Simulation summary

compound; space group; system; theory; remark; dissociative adsorption barrier of gas-phase N₂ (MLIP, on MLIP-relaxed structures) [eV]
YRuSi; Pnma; (101) surface; PET-MAD, on structures that it relaxed and DFT didn't; on (101), with the saddle 0.02 eV below the gas; 0.00